DFT results

ZrO₂ with an amorphous structure, reaction Zr-O + HCl → Zr-Cl + H-O of one molecule with one Zr-O bond, for one 2.18 Å Zr–O linkage taken as typical, its target Zr having 7 bonds to O and its leaving O bridging 3 Zr at 102° and 103° to the linkage, computed before adding the molecule by r²SCAN+rVV10 (remark: a learned potential made the glass) => partial charge of the attacked zirconium from Bader analysis 2.66 e, Bader charge of the leaving oxygen -1.29 e